Computed values

The reaction C=C + HF → C(F)-CH of one molecule with one C=C bond in amorphous carbon hydrogenated to 36 at.% H (model composition C<sub>96</sub>H<sub>54</sub>) (at one 1.34 Å bond picked for a low transition state, with the attacked C bonded to 3 C, and the double bond's other C to 1 H and 2 C at angles of 116° and 128° to the bond) was studied in r2SCAN+rVV10 (remark: this method missed its lab check on reaction energies; the glass is a bond-switching model), where its free energy of reaction (each gas at 1 bar, 25 °C) equals -0.28 eV, its free energy of reaction (each gas at 1 bar, 400 °C) equals 0.33 eV and its free energy of reaction (each gas at 1 bar, 900 °C) equals 1.14 eV.
Within r2SCAN+rVV10, the reaction Si-O + HF → Si-F + H-O of one molecule with one Si-O bond in organosilicate glass (SiCOH) with one methyl group to three Si (modelled as Si30C10O55H30) (at one 1.63 Å bond picked for a low transition state, with the attacked Si bonded to 4 O, and the leaving O to 2 Si at an angle of 127° to the bond) (remark: this method missed its lab check on reaction energies; the glass is a bond-switching model) is found to have a free energy of reaction (each gas at 1 bar, 25 °C) of -0.13 eV, a free energy of reaction (each gas at 1 bar, 400 °C) of 0.41 eV and a free energy of reaction (each gas at 1 bar, 900 °C) of 1.10 eV.
Within r2SCAN+rVV10, the reaction Si-CH3 + HBr → Si-Br + CH4 of one molecule with one Si-CH3 bond in a-SiCN:H with 39 at.% H (modeled as Si<sub>36</sub>N<sub>22</sub>C<sub>28</sub>H<sub>54</sub>) (single site chosen for a low-energy product: bond length 1.87 Å, Si under attack with 2 N and 2 C neighbors, departing C with 3 H and 1 Si neighbors and angles to the bond of 110°, 111° and 113°) (remark: this method missed its lab check on reaction energies; the glass is a bond-switching model) is found to have a free energy of reaction (each gas at 1 bar, with the by-product removed to the gas, 25 °C) of -1.25 eV, a free energy of reaction (each gas at 1 bar, with the by-product removed to the gas, 400 °C) of -1.21 eV and a free energy of reaction (each gas at 1 bar, with the by-product removed to the gas, 900 °C) of -1.12 eV.
The reaction Si-O + H2 → Si-H + H-O of one molecule with one Si-O bond in borophosphosilicate glass (BPSG) with 3 B and 2 P atoms per 14 Si atoms (Si<sub>28</sub>B<sub>6</sub>P<sub>4</sub>O<sub>75</sub> cell) (for one 1.61 Å Si–O bond chosen for its low-energy transition state, attacked Si coordinated by 4 O, leaving O by 2 Si, Si–O–Si angle 149°) was studied in r2SCAN+rVV10 (remark: this method missed its lab check on reaction energies; the glass is a bond-switching model), where its free energy of reaction (each gas at 1 bar, 25 °C) equals 1.47 eV, its free energy of reaction (each gas at 1 bar, 400 °C) equals 1.97 eV and its free energy of reaction (each gas at 1 bar, 900 °C) equals 2.63 eV.
The reaction Si-H + H2S → Si-SH + H2 of one molecule with one Si-H bond in hydrogenated amorphous silicon nitride (SiN:H) with 20% H (modelled as Si44N62H26) (at one 1.48 Å bond picked for a low transition state, with the attacked Si bonded to 1 H and 3 N, and the leaving H to 1 Si) was studied in r2SCAN+rVV10 (remark: this method missed its lab check on reaction energies; the glass is a bond-switching model; other bonds change too), where its free energy of reaction (each gas at 1 bar, with the by-product removed to the gas, 25 °C) equals -0.46 eV, its free energy of reaction (each gas at 1 bar, with the by-product removed to the gas, 400 °C) equals -0.31 eV and its free energy of reaction (each gas at 1 bar, with the by-product removed to the gas, 900 °C) equals -0.15 eV.
The reaction B-O + H2O → B-OH + H-O of one molecule with one B-O bond in BSG (Si<sub>30</sub>B<sub>8</sub>O<sub>72</sub>, B:Si = 4:15) (one typical site, d(B–O) = 1.37 Å, ∠B–O–Si = 130°, attacked B coordination 3 O, leaving O coordination 1 B + 1 Si) was studied in r2SCAN+rVV10 (remark: this method missed its lab check on reaction energies; the glass is a bond-switching model), where its free energy of reaction (each gas at 1 bar, 25 °C) equals 0.19 eV, its free energy of reaction (each gas at 1 bar, 400 °C) equals 0.79 eV and its free energy of reaction (each gas at 1 bar, 900 °C) equals 1.54 eV.
Within r2SCAN+rVV10, the reaction Si-O + H2O → Si-OH + H-O of one molecule with one Si-O bond in Y<sub>2</sub>Si<sub>2</sub>O<sub>7</sub> in the amorphous state (for cleavage of one typical Si–O bond of length 1.64 Å, Si center bound to 4 O, departing O bound to 1 Si and 2 Y, angles at O of 97° and 124° to the bond) (remark: this method missed its lab check on reaction energies; a learned potential made the glass; other bonds change too; the search is unsure in glasses with a metal) is found to have a free energy of reaction (each gas at 1 bar, 25 °C) of 0.92 eV, a free energy of reaction (each gas at 1 bar, 400 °C) of 1.59 eV and a free energy of reaction (each gas at 1 bar, 900 °C) of 2.45 eV.
The reaction Si-O + HF → Si-F + H-O of one molecule with one Si-O bond in Zn<sub>2</sub>SiO<sub>4</sub> in the amorphous state (at one 1.65 Å bond selected for low product energy, attacked Si coordinated by 4 O, leaving O by 1 Si and 2 Zn, its other bonds at 119° and 123° to the breaking bond) was studied in r2SCAN+rVV10 (remark: this method missed its lab check on reaction energies; a learned potential made the glass; other bonds change too; the search is unsure in glasses with a metal; the molecule splits at another bond first), where its free energy of reaction (each gas at 1 bar, 25 °C) equals -0.62 eV, its free energy of reaction (each gas at 1 bar, 400 °C) equals -0.06 eV and its free energy of reaction (each gas at 1 bar, 900 °C) equals 0.65 eV.
The reaction Si-O + H2O → Si-OH + H-O of one molecule with one Si-O bond in Al<sub>2</sub>SiO<sub>5</sub> in the amorphous state (attack on the Si of one SiO4 unit, at a 1.61 Å bond selected for a low-lying product, leaving O shared by 1 Si and 1 Al at an angle of 113°) was studied in r2SCAN+rVV10 (remark: this method missed its lab check on reaction energies; a learned potential made the glass; other bonds change too; the search is unsure in glasses with a metal), where its free energy of reaction (each gas at 1 bar, 25 °C) equals -0.55 eV, its free energy of reaction (each gas at 1 bar, 400 °C) equals 0.06 eV and its free energy of reaction (each gas at 1 bar, 900 °C) equals 0.83 eV.
Within r2SCAN+rVV10, the reaction Nb-O + H2O → Nb-OH + H-O of one molecule with one Nb-O bond in amorphous Nb2O5 (at one 3.99 Å bond picked for a low transition state, with the attacked Nb bonded to 6 O, and the leaving O to 2 Nb at angles of 55° and 167° to the bond) (remark: this method missed its lab check on reaction energies; a learned potential made the glass; other bonds change too; the search is unsure in glasses with a metal; the molecule splits at another bond first; the attacked bond doesn't fully break; counted from a lower form of the glass) is found to have a free energy of reaction (each gas at 1 bar, 25 °C) of -0.56 eV, a free energy of reaction (each gas at 1 bar, 400 °C) of 0.06 eV and a free energy of reaction (each gas at 1 bar, 900 °C) of 0.84 eV.
Within r2SCAN+rVV10, the reaction Si-O + H2O → Si-OH + H-O of one molecule with one Si-O bond in SiO<sub>2</sub> in a low-density amorphous state (attack on Si bonded to 4 O, cleaving one typical 1.61 Å bond to O that bridges 2 Si at 146°) (remark: this method missed its lab check on reaction energies; the glass is a bond-switching model) is found to have a free energy of reaction (each gas at 1 bar, 25 °C) of 0.85 eV, a free energy of reaction (each gas at 1 bar, 400 °C) of 1.42 eV and a free energy of reaction (each gas at 1 bar, 900 °C) of 2.13 eV.
Within r2SCAN+rVV10, the reaction Si-CH3 + NH3 → Si-NH2 + CH4 of one molecule with one Si-CH3 bond in amorphous SiC:H dielectric whose H atomic fraction is 42% (represented by Si<sub>40</sub>C<sub>44</sub>H<sub>60</sub>) (one representative site: d(Si–C) = 1.89 Å, attacked Si neighbors 4 C, leaving C neighbors 3 H + 1 Si, ∠Si–C–X = 111°, 111°, 112° from this bond) (remark: this method missed its lab check on reaction energies; the glass is a bond-switching model) is found to have a free energy of reaction (each gas at 1 bar, with the by-product removed to the gas, 25 °C) of -0.70 eV, a free energy of reaction (each gas at 1 bar, with the by-product removed to the gas, 400 °C) of -0.64 eV and a free energy of reaction (each gas at 1 bar, with the by-product removed to the gas, 900 °C) of -0.57 eV.
Within r2SCAN+rVV10, the reaction Si-O + HF → Si-F + H-O of one molecule with one Si-O bond in amorphous Hf2Si2O5N2 (at one 1.6 Å bond picked for a low transition state, with the attacked Si bonded to 3 O and 1 N, and the leaving O to 1 Si and 1 Hf at an angle of 137° to the bond) (remark: this method missed its lab check on reaction energies; a learned potential made the glass; other bonds change too; the search is unsure in glasses with a metal; the attacked bond doesn't fully break) is found to have a free energy of reaction (each gas at 1 bar, 25 °C) of -0.36 eV, a free energy of reaction (each gas at 1 bar, 400 °C) of 0.21 eV and a free energy of reaction (each gas at 1 bar, 900 °C) of 0.95 eV.
The reaction B-N + NH3 → B-NH2 + H-N of one molecule with one B-N bond in sp²-bonded amorphous BN (one site selected for a low-lying transition state and product, d(B–N) = 1.51 Å, ∠B–N–B = 105° and 135° involving this bond, attacked B with 3 N neighbors, leaving N with 3 B) was studied in r2SCAN+rVV10 (remark: this method missed its lab check on reaction energies; the glass is a bond-switching model), where its free energy of reaction (each gas at 1 bar, 25 °C) equals -2.18 eV, its free energy of reaction (each gas at 1 bar, 400 °C) equals -1.55 eV and its free energy of reaction (each gas at 1 bar, 900 °C) equals -0.74 eV.
Within r2SCAN+rVV10, the reaction Si-O + H2O → Si-OH + H-O of one molecule with one Si-O bond in ZrSiO<sub>4</sub> in the amorphous state (one site chosen for a low-lying TS, bond length 1.64 Å, attacked Si neighbors: 4 O, leaving O neighbors: 1 Si + 2 Zr, angles to the bond: 100°, 137°) (remark: this method missed its lab check on reaction energies; a learned potential made the glass; other bonds change too; the search is unsure in glasses with a metal; the attacked bond doesn't fully break) is found to have a free energy of reaction (each gas at 1 bar, 25 °C) of 0.00 eV, a free energy of reaction (each gas at 1 bar, 400 °C) of 0.61 eV and a free energy of reaction (each gas at 1 bar, 900 °C) of 1.38 eV.
The reaction Mg-O + H2O → Mg-OH + H-O of one molecule with one Mg-O bond in MgAl<sub>2</sub>O<sub>4</sub> in the amorphous state (one representative site: d(Mg–O) = 2.2 Å, attacked Mg neighbors 5 O, leaving O neighbors 2 Al + 2 Mg, ∠Mg–O–X = 90°, 95°, 106° from this bond) was studied in r2SCAN+rVV10 (remark: this method missed its lab check on reaction energies; a learned potential made the glass; other bonds change too; the search is unsure in glasses with a metal), where its free energy of reaction (each gas at 1 bar, 25 °C) equals 0.90 eV, its free energy of reaction (each gas at 1 bar, 400 °C) equals 1.57 eV and its free energy of reaction (each gas at 1 bar, 900 °C) equals 2.43 eV.
Within r2SCAN+rVV10, the reaction Ta-N + HF → Ta-F + H-N of one molecule with one Ta-N bond in Ta<sub>3</sub>N<sub>5</sub> in the amorphous state (for one 1.96 Å Ta–N bond chosen for its low-energy transition state, attacked Ta coordinated by 5 N, leaving N by 3 Ta, Ta–N–Ta angles 98° and 151° to that bond) (remark: this method missed its lab check on reaction energies; a learned potential made the glass; other bonds change too; the search is unsure in glasses with a metal; the molecule falls apart with no barrier; the attacked bond doesn't fully break) is found to have a free energy of reaction (each gas at 1 bar, 25 °C) of -0.39 eV, a free energy of reaction (each gas at 1 bar, 400 °C) of 0.18 eV and a free energy of reaction (each gas at 1 bar, 900 °C) of 0.92 eV.
The reaction Si-F + HF → Si-F + HF of one molecule with one Si-F bond in FSG (SiOF) with 7 at.% F (modeled as Si<sub>36</sub>F<sub>8</sub>O<sub>68</sub>) (at one 1.58 Å bond picked for a low transition state, with the attacked Si bonded to F at 1.58, O at 1.60, O at 1.61 and O at 1.61 Å, and the leaving F to Si at 1.58 Å, the 2nd of 2 such) was studied in r2SCAN+rVV10 (remark: this method missed its lab check on reaction energies; the glass is a bond-switching model; an exchange, so it measures only a rearrangement of the glass), where its free energy of reaction (each gas at 1 bar, with the by-product removed to the gas, 25 °C) equals 0.00 eV, its free energy of reaction (each gas at 1 bar, with the by-product removed to the gas, 400 °C) equals 0.00 eV and its free energy of reaction (each gas at 1 bar, with the by-product removed to the gas, 900 °C) equals 0.00 eV.
The reaction Si-N + HF → Si-F + H-N of one molecule with one Si-N bond in amorphous Si2N2O (at one 1.75 Å bond picked for a low transition state, with the attacked Si bonded to 4 N, and the leaving N to 3 Si at angles of 115° and 154° to the bond) was studied in r2SCAN+rVV10 (remark: this method missed its lab check on reaction energies; a learned potential made the glass; the attacked bond doesn't fully break), where its free energy of reaction (each gas at 1 bar, 25 °C) equals 0.28 eV, its free energy of reaction (each gas at 1 bar, 400 °C) equals 0.87 eV and its free energy of reaction (each gas at 1 bar, 900 °C) equals 1.64 eV.
Within r2SCAN+rVV10, the reaction Ti-O + HF → Ti-F + H-O of one molecule with one Ti-O bond in amorphous TiO2 (at one 1.95 Å bond picked as typical, with the attacked Ti bonded to 6 O, and the leaving O to 3 Ti at angles of 107° and 135° to the bond) (remark: this method missed its lab check on reaction energies; a learned potential made the glass; other bonds change too; the search is unsure in glasses with a metal; the molecule splits at another bond first; the attacked bond doesn't fully break) is found to have a free energy of reaction (each gas at 1 bar, 25 °C) of 0.56 eV, a free energy of reaction (each gas at 1 bar, 400 °C) of 1.16 eV and a free energy of reaction (each gas at 1 bar, 900 °C) of 1.93 eV.
The reaction Mg-O + H2O → Mg-OH + H-O of one molecule with one Mg-O bond in amorphous MgSiO3 (at one 1.99 Å bond picked as typical, with the attacked Mg bonded to 5 O, and the leaving O to 1 Si and 2 Mg at angles of 121° and 145° to the bond) was studied in r2SCAN+rVV10 (remark: this method missed its lab check on reaction energies; a learned potential made the glass; other bonds change too; the search is unsure in glasses with a metal; the attacked bond doesn't fully break; the product is barely a minimum), where its free energy of reaction (each gas at 1 bar, 25 °C) equals 1.01 eV, its free energy of reaction (each gas at 1 bar, 400 °C) equals 1.64 eV and its free energy of reaction (each gas at 1 bar, 900 °C) equals 2.43 eV.
The reaction Si-O + H2O → Si-OH + H-O of one molecule with one Si-O bond in La<sub>2</sub>Si<sub>2</sub>O<sub>7</sub> in the amorphous state (one site chosen for a low-lying TS, bond length 1.59 Å, attacked Si neighbors: 4 O, leaving O neighbors: 1 Si + 2 La, angles to the bond: 105°, 141°) was studied in r2SCAN+rVV10 (remark: this method missed its lab check on reaction energies; a learned potential made the glass; other bonds change too; the search is unsure in glasses with a metal; the attacked bond doesn't fully break), where its free energy of reaction (each gas at 1 bar, 25 °C) equals 0.16 eV, its free energy of reaction (each gas at 1 bar, 400 °C) equals 0.82 eV and its free energy of reaction (each gas at 1 bar, 900 °C) equals 1.66 eV.
Within r2SCAN+rVV10, the reaction P=O + NH3 → P(NH2)-OH of one molecule with one P=O bond in phosphosilicate glass (PSG) with P:Si = 1:8 (Si<sub>32</sub>P<sub>4</sub>O<sub>74</sub> model) (representative site with d(P=O) = 1.46 Å, nearest-neighbour O at 1.46, 1.55, 1.57 and 1.57 Å from the attacked P, =O atom bound to 1 P) (remark: this method missed its lab check on reaction energies; the glass is a bond-switching model) is found to have a free energy of reaction (each gas at 1 bar, 25 °C) of 1.09 eV, a free energy of reaction (each gas at 1 bar, 400 °C) of 1.73 eV and a free energy of reaction (each gas at 1 bar, 900 °C) of 2.54 eV.
Within r2SCAN+rVV10, the reaction Si-Si + HF → Si-F + H-Si of one molecule with one Si-Si bond in silicon-rich hydrogenated amorphous silicon nitride (SiN:H) with 13% H (modelled as Si52N56H16) (at one 2.33 Å bond picked as typical, with the attacked Si bonded to 3 N and 1 Si, and the leaving Si to 2 N and 2 Si at angles of 102°, 111° and 134° to the bond) (remark: this method missed its lab check on reaction energies; the glass is a bond-switching model) is found to have a free energy of reaction (each gas at 1 bar, 25 °C) of -0.70 eV, a free energy of reaction (each gas at 1 bar, 400 °C) of -0.10 eV and a free energy of reaction (each gas at 1 bar, 900 °C) of 0.69 eV.